Computed values

HISS gives a palladium dopant on a gallium site in gallium nitride (GaN) (spin state with total moment 2 μB for defect charge -1 and 1 μB for defect charge -2) (remark: such values missed their lab check) a luminescence band width at 0 K for capture of a hole by the defect with charge -2 of 0.44 eV.